Q: What does PET-OMAD-S (machine-learned potential) give for rhombohedral Al4InSbAs4 [No. 160] (+1% equibiaxial strain in (11-20))?
A: The elastic strain energy is 1.808 meV/atom and the average in-plane normal stress (+ tensile, − compressive) is 1.165 GPa.